## Si substituting for Al at the (101)[010] symmetric tilt grain boundary in θ-CuAl2, solute coverage 1.08 atoms/nm²
DFT (r2SCAN) results
remark: not checked against measurements; a lower structure of the clean boundary exists
E_seg at the most stable site vs. the same site type in bulk CuAl2 (negative if bound): -0.06 eV